Relaxed structures from a DFT study of the reaction O-Fe(iPr-amd)* + H2O → O-Fe(OH)* + HiPr-amd (co-reactant's ligand exchange; following O-H* + Fe(iPr-amd)2 → O-Fe(iPr-amd)* + HiPr-amd; the grafted Fe is bonded to one O and one OH of the surface; iPr-amd = N,N'-diisopropylacetamidinato) on α-cristobalite SiO2(101) with 4.9 single silanols per nm²

They can include metastable forms and reference structures, such as a clean host or a free molecule. Learned potentials proposed many of the starting structures, and made any amorphous part.

A slab (C8FeH34N2O65Si32, net moment 4 μB), relaxed in r2SCAN+rVV10 with the first 40 atoms held:
142
Lattice="12.8567 0 0 -2.0524 12.6918 0 0 0 27.5" pbc="T T F"
H 7.08 2.814 6
H 3.353 5.987 6
H -0.375 9.16 6
H 8.755 12.333 6
H 1.73 0.184 6.474
H 10.859 3.357 6.474
H 7.132 6.53 6.474
H 3.405 9.703 6.474
O 5.86 1.102 7.332
O 2.133 4.275 7.332
O 11.262 7.448 7.332
O 7.535 10.621 7.332
Si 6.589 2.542 7.355
Si 2.862 5.715 7.355
Si -0.866 8.888 7.355
Si 8.264 12.061 7.355
Si 2.254 0.294 7.843
O 9.266 0.518 7.774
Si 11.383 3.467 7.843
O 5.539 3.691 7.774
Si 7.656 6.64 7.843
O 1.812 6.864 7.774
Si 3.929 9.813 7.843
O 10.942 10.037 7.774
O 0 2.816 7.898
O 9.129 5.989 7.898
O 5.402 9.162 7.898
O 1.675 12.335 7.898
Si 5.232 0.017 8.345
O 2.383 1.84 8.29
Si 1.505 3.19 8.345
O 11.512 5.013 8.29
Si 10.634 6.363 8.345
O 7.785 8.186 8.29
Si 6.907 9.536 8.345
O 4.058 11.358 8.29
O 7.806 2.577 8.414
O 4.078 5.75 8.414
O 0.351 8.923 8.414
O 9.48 12.096 8.414
Si 5.379 4.893 8.846
Si 1.644 8.063 8.845
Si 9.109 1.721 8.852
O 10.407 2.679 8.863
O 6.676 5.855 8.864
O 2.956 9.009 8.867
Si 10.784 11.238 8.854
O -0.775 12.197 8.862
O 5.242 0.668 9.825
O 1.549 3.847 9.813
O 10.651 7.019 9.821
O 6.889 10.131 9.849
O 5.219 4.296 10.337
O 1.388 7.45 10.314
O 8.956 1.148 10.358
O 10.613 10.661 10.351
O 0.123 2.154 11.211
Si 4.606 0.418 11.289
Si 0.889 3.579 11.253
O 9.205 5.379 11.25
Si 10.018 6.779 11.28
Si 6.326 9.978 11.349
O 1.855 11.659 11.289
O 5.519 8.586 11.512
O -0.154 4.766 11.588
O 3.577 1.607 11.665
O 9.016 7.983 11.671
O 5.337 11.205 11.692
Si 1.941 7.641 11.819
Si 9.479 1.391 11.874
Si 5.706 4.507 11.863
O 3.411 6.956 11.913
Si -1.672 10.866 11.86
O -0.215 10.225 12.045
O 10.937 0.756 12.132
O 7.179 3.898 12.127
O 9.601 2.963 12.218
O 5.821 6.077 12.234
O 2.131 9.185 12.197
O -1.573 12.436 12.228
O 5.81 0.509 12.383
Si 12.496 1.11 12.358
O 2.041 3.608 12.382
Si 8.72 4.307 12.366
O 11.194 6.769 12.39
Si 4.892 7.385 12.376
O 7.562 10.05 12.387
Si 1.331 10.59 12.421
Si -0.354 5.885 12.74
Si 3.363 2.764 12.791
O 4.651 3.753 12.818
O 0.938 6.856 12.827
Si 8.855 9.156 12.775
O 10.147 10.111 12.848
Si 5.09 12.378 12.775
O 8.421 0.666 12.861
O -0.122 1.793 13.821
O 8.92 4.956 13.851
O 4.87 7.874 13.945
O 1.58 11.147 13.875
H 0.776 1.726 14.176
H 9.833 4.966 14.172
O -0.705 5.157 14.157
O 3.059 2.182 14.259
H -0.35 4.27 14.286
O 8.554 8.541 14.254
O 4.731 11.78 14.251
H 6.423 2.425 14.403
H 8.658 7.593 14.379
H 4.382 7.308 14.549
H 5.331 11.086 14.692
H 3.851 1.889 14.812
H 5.677 9.133 14.857
Fe 2.749 12.17 14.91
H 7.033 9.765 15.152
O 6.088 9.897 15.307
H 6.583 4.548 15.402
C 6.275 2.418 15.488
H 4.878 4.083 15.518
N 5.224 1.413 15.687
H 7.902 1.018 15.79
H 8.392 2.718 15.805
C 5.884 3.85 15.871
C 7.612 2.018 16.112
H 0.854 10.205 16.617
H -0.57 12.333 16.709
N 2.103 12.534 16.816
C 4.719 1.032 16.881
H 5.925 4.016 16.948
H 7.568 2.026 17.204
C 1.223 10.441 17.618
H 2.23 10.031 17.715
C -0.172 12.533 17.707
C 1.236 11.95 17.821
H 1.89 0.923 17.857
H 4.103 2.753 17.973
C 4.741 1.879 18.118
H 5.746 2.245 18.319
H 0.577 9.956 18.351
H -0.843 12.088 18.444
H 1.625 12.157 18.828
H 4.387 1.331 18.988

A slab (C8FeH32N2O64Si32, net moment 4 μB), relaxed in r2SCAN+rVV10 with the first 40 atoms held:
139
Lattice="12.8567 0 0 -2.0524 12.6918 0 0 0 27.5" pbc="T T F"
H 7.08 2.814 6
H 3.353 5.987 6
H -0.375 9.16 6
H 8.755 12.333 6
H 1.73 0.184 6.474
H 10.859 3.357 6.474
H 7.132 6.53 6.474
H 3.405 9.703 6.474
O 5.86 1.102 7.332
O 2.133 4.275 7.332
O 11.262 7.448 7.332
O 7.535 10.621 7.332
Si 6.589 2.542 7.355
Si 2.862 5.715 7.355
Si -0.866 8.888 7.355
Si 8.264 12.061 7.355
Si 2.254 0.294 7.843
O 9.266 0.518 7.774
Si 11.383 3.467 7.843
O 5.539 3.691 7.774
Si 7.656 6.64 7.843
O 1.812 6.864 7.774
Si 3.929 9.813 7.843
O 10.942 10.037 7.774
O 0 2.816 7.898
O 9.129 5.989 7.898
O 5.402 9.162 7.898
O 1.675 12.335 7.898
Si 5.232 0.017 8.345
O 2.383 1.84 8.29
Si 1.505 3.19 8.345
O 11.512 5.013 8.29
Si 10.634 6.363 8.345
O 7.785 8.186 8.29
Si 6.907 9.536 8.345
O 4.058 11.358 8.29
O 7.806 2.577 8.414
O 4.078 5.75 8.414
O 0.351 8.923 8.414
O 9.48 12.096 8.414
Si 1.644 8.062 8.848
Si 9.107 1.72 8.853
O 10.407 2.676 8.865
Si 5.38 4.897 8.85
O 6.681 5.851 8.863
O 2.953 9.012 8.865
Si 10.781 11.237 8.853
O -0.776 12.196 8.862
O 5.231 0.649 9.834
O 1.536 3.828 9.824
O 10.656 7.008 9.821
O 6.939 10.157 9.836
O 1.4 7.441 10.315
O 10.591 10.66 10.346
O 8.93 1.153 10.36
O 5.208 4.352 10.362
O 0.081 2.146 11.224
O 9.215 5.339 11.238
Si 4.566 0.403 11.287
Si 0.86 3.565 11.259
Si 9.998 6.76 11.267
O 5.464 8.527 11.273
Si 6.301 9.913 11.292
O 1.761 11.672 11.282
O -0.173 4.762 11.588
O 8.976 7.956 11.618
O 5.288 11.131 11.628
O 3.576 1.621 11.663
Si 1.915 7.648 11.833
Si 9.421 1.364 11.89
Si 5.671 4.56 11.898
Si -1.75 10.852 11.873
O 3.387 6.989 11.988
O 10.886 0.749 12.146
O -0.293 10.21 12.081
O 7.141 3.946 12.159
O 2.074 9.204 12.184
O -1.634 12.422 12.247
O 9.516 2.927 12.28
O 5.776 6.118 12.332
Si 4.884 7.466 12.343
O 5.766 0.436 12.394
Si 12.445 1.103 12.369
O 2.004 3.584 12.399
Si 8.694 4.312 12.38
O 11.163 6.763 12.387
O 7.449 9.911 12.424
Si 1.254 10.592 12.413
Si -0.384 5.884 12.738
Si 5.047 12.283 12.724
O 8.362 0.584 12.842
Si 3.346 2.769 12.793
O 4.616 3.775 12.828
O 0.9 6.864 12.825
Si 8.797 9.075 12.784
O 10.037 10.107 12.827
O -0.178 1.789 13.832
O 8.911 5 13.846
O 4.985 8.241 13.782
O 1.521 11.149 13.866
H 0.716 1.712 14.193
H 9.828 5.038 14.155
O -0.737 5.153 14.153
H 8.558 7.41 14.244
O 8.647 8.369 14.232
O 4.699 11.578 14.18
O 3.065 2.166 14.262
H 6.492 2.288 14.322
H -0.387 4.264 14.282
H 4.937 10.644 14.265
H 4.846 7.723 14.577
H 3.854 1.845 14.777
Fe 2.654 12.107 14.966
H 6.742 4.412 15.285
C 6.385 2.295 15.412
H 5.033 3.998 15.487
H 7.978 0.846 15.682
N 5.317 1.319 15.662
H 8.519 2.53 15.652
C 6.048 3.74 15.795
C 7.728 1.86 15.996
H 0.549 10.403 16.672
H -0.628 12.673 16.732
N 2.058 12.578 16.832
C 4.778 1.033 16.858
H 6.147 3.918 16.866
H 7.718 1.888 17.089
C 1.849 0.159 17.723
C 0.945 10.614 17.669
H 1.98 1.235 17.847
H 1.898 10.092 17.775
C 1.13 12.115 17.846
H 4.285 2.814 17.921
C 4.87 1.905 18.074
H 5.899 2.209 18.253
H 0.248 10.219 18.409
H -0.915 12.501 18.473
H 1.543 12.294 18.849
H 4.494 1.396 18.958

A slab (FeH16O65Si32, net moment 4 μB), relaxed in r2SCAN+rVV10 with the first 40 atoms held:
114
Lattice="12.8567 0 0 -2.0524 12.6918 0 0 0 27.5" pbc="T T F"
H 7.08 2.814 6
H 3.353 5.987 6
H -0.375 9.16 6
H 8.755 12.333 6
H 1.73 0.184 6.474
H 10.859 3.357 6.474
H 7.132 6.53 6.474
H 3.405 9.703 6.474
O 5.86 1.102 7.332
O 2.133 4.275 7.332
O 11.262 7.448 7.332
O 7.535 10.621 7.332
Si 6.589 2.542 7.355
Si 2.862 5.715 7.355
Si -0.866 8.888 7.355
Si 8.264 12.061 7.355
Si 2.254 0.294 7.843
O 9.266 0.518 7.774
Si 11.383 3.467 7.843
O 5.539 3.691 7.774
Si 7.656 6.64 7.843
O 1.812 6.864 7.774
Si 3.929 9.813 7.843
O 10.942 10.037 7.774
O 0 2.816 7.898
O 9.129 5.989 7.898
O 5.402 9.162 7.898
O 1.675 12.335 7.898
Si 5.232 0.017 8.345
O 2.383 1.84 8.29
Si 1.505 3.19 8.345
O 11.512 5.013 8.29
Si 10.634 6.363 8.345
O 7.785 8.186 8.29
Si 6.907 9.536 8.345
O 4.058 11.358 8.29
O 7.806 2.577 8.414
O 4.078 5.75 8.414
O 0.351 8.923 8.414
O 9.48 12.096 8.414
Si 9.104 1.719 8.849
O 10.409 2.671 8.866
Si 5.379 4.894 8.856
O 6.682 5.847 8.864
Si 1.65 8.067 8.856
O 2.956 9.018 8.861
Si 10.778 11.235 8.854
O -0.78 12.197 8.863
O 5.26 0.653 9.83
O 1.507 3.806 9.837
O 10.656 7.004 9.824
O 6.945 10.183 9.818
O 8.894 1.145 10.345
O 10.573 10.652 10.345
O 5.193 4.339 10.364
O 1.457 7.51 10.36
O 9.234 5.316 11.24
O 5.487 8.498 11.207
Si 6.264 9.918 11.248
O 1.689 11.694 11.2
Si 4.548 0.394 11.252
O 0.051 2.191 11.331
Si 0.855 3.598 11.292
Si 9.986 6.752 11.263
O 3.583 1.644 11.598
O -0.139 4.823 11.623
O 8.947 7.941 11.596
O 5.232 11.12 11.566
Si 9.364 1.335 11.88
Si 5.675 4.548 11.899
Si 1.93 7.757 11.894
Si 11.062 10.837 11.88
O 10.828 0.693 12.109
O 7.148 3.944 12.136
O 3.399 7.125 12.129
O -0.329 10.23 12.108
O 9.503 2.893 12.279
O 5.767 6.109 12.3
O 2.049 9.312 12.275
O -1.706 12.409 12.261
O 5.704 0.363 12.411
Si 12.369 1.085 12.378
O 2.027 3.605 12.407
Si 8.699 4.291 12.383
O 11.141 6.794 12.395
Si 4.943 7.496 12.368
O 7.413 9.944 12.384
Si 1.201 10.696 12.421
Si 8.727 9.069 12.742
Si 5.015 12.217 12.732
O 8.307 0.551 12.82
Si 3.365 2.762 12.751
O 4.637 3.746 12.849
Si -0.379 5.962 12.756
O 0.886 6.957 12.843
O 10.002 10.058 12.828
O 8.931 4.979 13.842
O 5.155 8.238 13.808
O 1.43 11.423 13.806
O -0.238 1.754 13.857
O 4.717 11.465 14.149
O 3.146 2.038 14.202
H 9.836 4.946 14.181
O -0.734 5.263 14.186
H 6.053 8.209 14.167
O 8.365 8.354 14.159
H 4.766 10.499 14.165
H 8.735 7.481 14.328
H 2.231 1.786 14.375
H -0.181 4.533 14.476
H 12.228 1.293 14.604
Fe 2.617 12.636 14.582
O 5.662 1.091 15.554
H 5.311 1.974 15.686

A slab (FeH16O65Si32, net moment 4 μB), relaxed in r2SCAN+rVV10 with the first 40 atoms held:
114
Lattice="12.8567 0 0 -2.0524 12.6918 0 0 0 27.5" pbc="T T F"
H 7.08 2.814 6
H 3.353 5.987 6
H -0.375 9.16 6
H 8.755 12.333 6
H 1.73 0.184 6.474
H 10.859 3.357 6.474
H 7.132 6.53 6.474
H 3.405 9.703 6.474
O 5.86 1.102 7.332
O 2.133 4.275 7.332
O 11.262 7.448 7.332
O 7.535 10.621 7.332
Si 6.589 2.542 7.355
Si 2.862 5.715 7.355
Si -0.866 8.888 7.355
Si 8.264 12.061 7.355
Si 2.254 0.294 7.843
O 9.266 0.518 7.774
Si 11.383 3.467 7.843
O 5.539 3.691 7.774
Si 7.656 6.64 7.843
O 1.812 6.864 7.774
Si 3.929 9.813 7.843
O 10.942 10.037 7.774
O 0 2.816 7.898
O 9.129 5.989 7.898
O 5.402 9.162 7.898
O 1.675 12.335 7.898
Si 5.232 0.017 8.345
O 2.383 1.84 8.29
Si 1.505 3.19 8.345
O 11.512 5.013 8.29
Si 10.634 6.363 8.345
O 7.785 8.186 8.29
Si 6.907 9.536 8.345
O 4.058 11.358 8.29
O 7.806 2.577 8.414
O 4.078 5.75 8.414
O 0.351 8.923 8.414
O 9.48 12.096 8.414
Si 9.109 1.721 8.85
O 10.408 2.677 8.865
Si 5.379 4.895 8.854
O 6.681 5.849 8.862
Si 1.649 8.062 8.851
O 2.951 9.02 8.863
Si 10.778 11.236 8.855
O -0.776 12.193 8.863
O 1.515 3.833 9.82
O 10.655 7.011 9.82
O 6.944 10.186 9.818
O 5.227 0.634 9.851
O 1.457 7.444 10.329
O 10.566 10.657 10.346
O 8.931 1.149 10.353
O 5.201 4.341 10.36
O 0.068 2.166 11.248
O 9.195 5.351 11.23
O 5.445 8.526 11.194
Si 6.257 9.922 11.243
Si 4.519 0.419 11.288
Si 0.84 3.592 11.26
Si 9.979 6.769 11.258
O 1.652 11.721 11.273
O -0.19 4.795 11.584
O 8.955 7.973 11.587
O 5.239 11.14 11.567
O 3.59 1.673 11.683
Si 9.405 1.376 11.886
Si 5.667 4.575 11.896
Si 1.921 7.693 11.861
Si 11.052 10.851 11.882
O 3.398 7.09 12.124
O -0.354 10.201 12.108
O 10.865 0.763 12.17
O 7.132 3.953 12.156
O 2.037 9.263 12.169
O -1.678 12.42 12.248
O 9.501 2.938 12.266
O 5.799 6.145 12.264
Si 12.426 1.117 12.389
O 1.997 3.638 12.38
Si 8.682 4.324 12.381
O 11.133 6.789 12.391
Si 4.933 7.503 12.352
O 7.39 9.941 12.393
Si 1.184 10.623 12.405
O 5.69 0.356 12.45
Si -0.401 5.921 12.734
Si 8.722 9.084 12.745
Si 5.04 12.259 12.7
O 8.32 0.592 12.811
Si 3.332 2.829 12.811
O 4.604 3.829 12.848
O 0.875 6.908 12.817
O 9.978 10.093 12.833
O 8.928 5.015 13.837
O 5.151 8.248 13.793
O -0.18 1.786 13.851
O 1.463 11.193 13.859
H 0.725 1.748 14.192
H 9.837 4.974 14.165
O -0.755 5.203 14.153
H 6.047 8.183 14.154
O 8.367 8.351 14.154
H 4.876 10.582 14.226
O 4.728 11.537 14.155
O 2.985 2.225 14.261
H 8.728 7.47 14.302
H -0.322 4.367 14.352
Fe 2.692 12.347 14.568
H 3.724 1.973 14.882
O 4.98 1.192 15.541
H 5.307 1.244 16.44

A slab (FeH16O65Si32, net moment 4 μB), relaxed in r2SCAN+rVV10 with the first 40 atoms held:
114
Lattice="12.8567 0 0 -2.0524 12.6918 0 0 0 27.5" pbc="T T F"
H 7.08 2.814 6
H 3.353 5.987 6
H -0.375 9.16 6
H 8.755 12.333 6
H 1.73 0.184 6.474
H 10.859 3.357 6.474
H 7.132 6.53 6.474
H 3.405 9.703 6.474
O 5.86 1.102 7.332
O 2.133 4.275 7.332
O 11.262 7.448 7.332
O 7.535 10.621 7.332
Si 6.589 2.542 7.355
Si 2.862 5.715 7.355
Si -0.866 8.888 7.355
Si 8.264 12.061 7.355
Si 2.254 0.294 7.843
O 9.266 0.518 7.774
Si 11.383 3.467 7.843
O 5.539 3.691 7.774
Si 7.656 6.64 7.843
O 1.812 6.864 7.774
Si 3.929 9.813 7.843
O 10.942 10.037 7.774
O 0 2.816 7.898
O 9.129 5.989 7.898
O 5.402 9.162 7.898
O 1.675 12.335 7.898
Si 5.232 0.017 8.345
O 2.383 1.84 8.29
Si 1.505 3.19 8.345
O 11.512 5.013 8.29
Si 10.634 6.363 8.345
O 7.785 8.186 8.29
Si 6.907 9.536 8.345
O 4.058 11.358 8.29
O 7.806 2.577 8.414
O 4.078 5.75 8.414
O 0.351 8.923 8.414
O 9.48 12.096 8.414
Si 9.103 1.719 8.848
Si 5.38 4.894 8.847
O 10.409 2.671 8.865
O 6.681 5.848 8.865
Si 1.648 8.065 8.86
O 2.955 9.016 8.864
Si 10.776 11.241 8.854
O -0.772 12.188 8.866
O 5.256 0.641 9.836
O 1.562 3.805 9.834
O 10.682 7.003 9.823
O 6.924 10.165 9.83
O 8.877 1.147 10.338
O 5.201 4.309 10.344
O 1.447 7.502 10.363
O 10.532 10.71 10.36
O 0.172 2.059 11.224
O 9.273 5.279 11.201
O 1.856 11.571 11.24
Si 4.66 0.306 11.295
Si 0.908 3.497 11.271
Si 10.038 6.706 11.267
O 5.52 8.478 11.267
Si 6.297 9.899 11.291
O -0.136 4.673 11.619
O 9.003 7.884 11.634
O 3.602 1.476 11.703
O 5.283 11.093 11.668
Si 9.432 1.318 11.848
Si 5.726 4.512 11.861
Si 1.938 7.65 11.903
Si 11.072 10.829 11.881
O 10.901 0.668 11.963
O -0.308 10.201 11.964
O 7.195 3.893 12.082
O 3.423 7.041 12.074
O 9.581 2.877 12.256
Si 8.744 4.253 12.344
O 5.812 6.064 12.272
O 5.824 0.369 12.408
Si 12.41 1.074 12.366
O 2.087 3.522 12.393
O 11.203 6.694 12.389
Si 4.956 7.435 12.378
O 2.022 9.19 12.374
O 7.486 9.902 12.385
Si 1.211 10.592 12.382
O -1.667 12.369 12.397
Si 3.433 2.704 12.721
O 8.421 0.553 12.84
O 4.69 3.695 12.809
Si -0.352 5.807 12.757
O 0.927 6.79 12.837
Si 8.783 9.022 12.768
O 10.07 10.001 12.846
Si 5.11 12.235 12.811
O 12.512 1.874 13.769
O 8.941 4.955 13.804
O 1.313 11.325 13.798
O 5.076 8.082 13.86
O 3.238 1.986 14.217
H -0.495 4.104 14.184
H 9.835 4.908 14.169
O -0.681 5.054 14.165
H 5.964 8.251 14.199
O 8.448 8.316 14.194
H 8.712 7.396 14.299
O 4.993 11.606 14.294
H 4.341 10.913 14.43
H 0.122 1.434 14.536
Fe 2.525 0.028 14.6
H 2.841 2.534 14.906
O 1.151 0.761 15.593
H 0.745 0.303 16.331

A slab (FeH16O65Si32, net moment 4 μB), relaxed in r2SCAN+rVV10 with the first 40 atoms held:
114
Lattice="12.8567 0 0 -2.0524 12.6918 0 0 0 27.5" pbc="T T F"
H 7.08 2.814 6
H 3.353 5.987 6
H -0.375 9.16 6
H 8.755 12.333 6
H 1.73 0.184 6.474
H 10.859 3.357 6.474
H 7.132 6.53 6.474
H 3.405 9.703 6.474
O 5.86 1.102 7.332
O 2.133 4.275 7.332
O 11.262 7.448 7.332
O 7.535 10.621 7.332
Si 6.589 2.542 7.355
Si 2.862 5.715 7.355
Si -0.866 8.888 7.355
Si 8.264 12.061 7.355
Si 2.254 0.294 7.843
O 9.266 0.518 7.774
Si 11.383 3.467 7.843
O 5.539 3.691 7.774
Si 7.656 6.64 7.843
O 1.812 6.864 7.774
Si 3.929 9.813 7.843
O 10.942 10.037 7.774
O 0 2.816 7.898
O 9.129 5.989 7.898
O 5.402 9.162 7.898
O 1.675 12.335 7.898
Si 5.232 0.017 8.345
O 2.383 1.84 8.29
Si 1.505 3.19 8.345
O 11.512 5.013 8.29
Si 10.634 6.363 8.345
O 7.785 8.186 8.29
Si 6.907 9.536 8.345
O 4.058 11.358 8.29
O 7.806 2.577 8.414
O 4.078 5.75 8.414
O 0.351 8.923 8.414
O 9.48 12.096 8.414
Si 9.107 1.722 8.847
O 10.408 2.677 8.864
Si 5.377 4.89 8.853
O 6.677 5.849 8.864
Si 1.651 8.064 8.856
O 2.954 9.02 8.863
Si 10.78 11.238 8.855
O -0.776 12.194 8.863
O 5.264 0.662 9.819
O 1.528 3.837 9.822
O 10.653 7.012 9.82
O 6.893 10.169 9.834
O 8.93 1.147 10.348
O 5.19 4.292 10.343
O 1.468 7.487 10.354
O 10.577 10.671 10.353
Si 4.558 0.423 11.244
O 0.068 2.191 11.242
O 9.145 5.396 11.231
O 1.726 11.703 11.221
Si 0.856 3.606 11.266
Si 9.965 6.792 11.257
O 5.446 8.554 11.324
Si 6.247 9.958 11.294
O 3.549 1.644 11.551
O -0.158 4.819 11.594
O 8.971 8.021 11.583
O 5.251 11.187 11.65
Si 9.42 1.408 11.869
Si 5.652 4.513 11.88
Si 1.917 7.722 11.896
Si 11.071 10.886 11.885
O 7.128 3.917 12.145
O -0.323 10.267 12.114
O 10.872 0.779 12.152
O 9.536 2.978 12.208
O 5.76 6.087 12.217
O 3.382 7.103 12.176
O -1.666 12.456 12.248
O 2.033 9.287 12.253
O 5.723 0.47 12.377
Si 12.425 1.145 12.382
O 2.013 3.618 12.399
Si 8.669 4.333 12.365
O 11.118 6.787 12.391
Si 4.934 7.458 12.413
O 7.423 9.998 12.404
Si 1.217 10.686 12.4
Si 3.329 2.733 12.732
Si -0.408 5.936 12.743
Si 8.743 9.126 12.747
Si 5.025 12.372 12.722
O 8.347 0.658 12.829
O 4.602 3.729 12.831
O 0.853 6.943 12.837
O 10.014 10.119 12.845
O -0.198 1.819 13.846
O 8.906 4.993 13.834
O 1.505 11.379 13.814
O 5.175 8.036 13.916
O 2.997 1.954 14.123
H 3.291 1.036 14.196
H 0.708 1.777 14.183
H 9.813 4.954 14.167
O -0.766 5.21 14.156
H 6.098 8.09 14.202
O 8.378 8.395 14.155
O 4.705 11.751 14.222
H -0.349 4.364 14.349
H 8.804 7.556 14.358
H 5.387 11.279 14.716
Fe 2.904 10.801 14.892
H 4.103 8.92 15.647
O 3.794 9.747 16.036

A molecule (C8H18N2), relaxed in r2SCAN+rVV10:
28
C8H18N2
C 2.875 0.811 -1.935
C 1.488 0.41 -1.461
C 0.406 0.813 -2.46
N 1.254 0.993 -0.148
C 0.264 0.542 0.689
C 0.075 1.384 1.929
N -0.372 -0.528 0.391
C -1.377 -1.057 1.29
C -2.761 -0.798 0.699
C -1.137 -2.553 1.467
H 3.087 0.372 -2.91
H 2.949 1.898 -2.042
H 3.642 0.483 -1.232
H 1.441 -0.672 -1.319
H -0.575 0.53 -2.082
H 0.425 1.894 -2.628
H 0.563 0.318 -3.42
H 0.346 0.818 2.822
H 0.694 2.28 1.903
H -0.966 1.688 2.037
H -1.34 -0.591 2.287
H -3.545 -1.226 1.328
H -2.825 -1.248 -0.294
H -2.946 0.273 0.595
H -1.176 -3.05 0.496
H -0.152 -2.737 1.899
H -1.892 -2.996 2.12
H 1.554 1.946 -0.022
